B3LYP-D4/C-PCM with no outer waters run on [Fe(C2H8N2)(OH)(H2O)3]+ in water, distorted octahedral, quintet, ligand bound by 2 amine N; ligand, in any protonation state: ethylenediamine finished: shortest bond length from Fe to the ligand's amine N = 2.216 Å, longest bond length from Fe to the ligand's amine N = 2.223 Å, bond length from Fe to hydroxide = 1.959 Å, shortest bond length from Fe to water = 2.274 Å, longest bond length from Fe to water = 2.290 Å